DFT results

- CaLa3Rh4O14 (R-3m), double counting: fixed, bands: r2scan, kelvin: 600: r²SCAN+DMFT at 600 K with a fixed double counting, paramagnetic, with an assumed rate for phonons paramagnet's resistivity at 600 K by DMFT 347 μΩ cm, paramagnet's Seebeck coefficient at 600 K by DMFT 50 μV/K